First-principles data

r²SCAN gives Y at the Σ9 (114)[1-10] symmetric tilt grain boundary in bcc Mo (one solute atom per 0.84 nm²) (remark: this method missed its lab check) an impurity segregation energy from substitutional solution in bulk molybdenum, energetically most favourable site (negative if bound) of -2.62 eV.